With ωB97X-D3(BJ), we obtain for gaseous GaCl2(NiPr2)⁻ (doublet, anion of: dichloro(diisopropylamido)gallium) a Ga–Cl distance (center to ligand) of 2.286 Å, a Ga–N distance of 1.904 Å, an angle Cl-Ga-Cl of 107 °, a smallest Cl–Ga–N bond angle of 105 ° and a widest Cl–Ga–N angle of 109 °.